PBEsol+SOC run on β-ZrSi in Cmcm finished: DOS near E_F (about ±0.4 eV) = 0.345 states/eV per atom